formula  symmetry  theory  result
Sn2As2Te5  P-3m1  the study of doping limits (r2SCAN+rVV10, against HSE06's band edges)  n-type doping limit below the conduction-band bottom 0.59 eV; p-type doping limit above the valence-band top -0.30 eV
Ga2BiP  I-42d  the study of doping limits (r2SCAN, against HSE06's band edges)  n-type doping limit below the conduction-band bottom -0.29 eV; p-type doping limit above the valence-band top -0.75 eV; higher doping limit -0.29 eV
LaGeSbO6  P312  the study of doping limits (r2SCAN, against HSE06's band edges)  n-type doping limit below the conduction-band bottom 1.39 eV; p-type doping limit above the valence-band top 2.37 eV
Cu2ZnGeTe3S  Cm  the study of doping limits (r2SCAN, against HSE06's band edges)  n-type doping limit below the conduction-band bottom 0.13 eV; p-type doping limit above the valence-band top -0.24 eV
ScAlTe3  Cmc2_1  the study of doping limits (r2SCAN+rVV10, against HSE06's band edges)  n-type doping limit below the conduction-band bottom -0.12 eV; p-type doping limit above the valence-band top -0.33 eV
ordered Sc2Se2.5S0.5  C2/m  the study of doping limits (r2SCAN, against HSE06's band edges)  n-type doping limit below the conduction-band bottom -0.88 eV; p-type doping limit above the valence-band top 0.24 eV
ZrSnO4  Cmmm  the study of doping limits (r2SCAN, against HSE06's band edges)  n-type doping limit below the conduction-band bottom -0.54 eV; p-type doping limit above the valence-band top 0.88 eV; lower doping limit -0.54 eV
Sr3Y2Ge3O12 garnet  -  the study of doping limits (r2SCAN, against HSE06's band edges)  n-type doping limit below the conduction-band bottom 0.08 eV; p-type doping limit above the valence-band top 1.72 eV
Ag2CdSiSe4  I-42m  the study of doping limits (r2SCAN+rVV10, against HSE06's band edges)  n-type doping limit below the conduction-band bottom 0.59 eV; p-type doping limit above the valence-band top 0.19 eV
MgIn2SiN4  I-42m  the study of doping limits (r2SCAN, against HSE06's band edges)  n-type doping limit below the conduction-band bottom -0.64 eV; p-type doping limit above the valence-band top 1.31 eV; higher doping limit 1.31 eV
In3AsSe3  Cm  the study of doping limits (r2SCAN+rVV10, against HSE06's band edges)  n-type doping limit below the conduction-band bottom -0.267 eV
Sc2O2(SeO3)  P21/c  the study of doping limits (r2SCAN, against HSE06's band edges)  n-type doping limit below the conduction-band bottom 2.04 eV; p-type doping limit above the valence-band top 1.37 eV